Calculated properties

Calculations on the ligand transfer F* + HCOOH → HCOO* + HF, which hands HCOO to a top Al atom (originally bonded to 5 F) on α-AlF3(01-12) at its fivefold site (1.92 nm² cell) with r2SCAN+rVV10 yield a new oxygen–aluminum bond length in the product of 1.86 Å.